DFT results

compound	space group	method	per-atom electron population of the occupied Rh(4d) states	barycentre of the filled part of the Rh 4d band referenced to the Fermi energy [eV]	per-atom electron population of the occupied Sb(5s) states	barycentre of the filled part of the Sb 5s band referenced to the Fermi energy [eV]	per-atom electron population of the occupied Sb(5p) states	barycentre of the filled part of the Sb 5p band referenced to the Fermi energy [eV]
La$_{2}$NiRh$_{3}$Sb$_{4}$	P$\bar{4}$m2, No. 115	DFT-r2SCAN	8.5	-2.67	1.5	-10.13	3.3	-3.76